[derived from the filling of voids (a learned potential's choice of filling)] NiTi(PO4)2 (space group C2/m), element: Li: capacity on filling it with Li = 88 mAh/g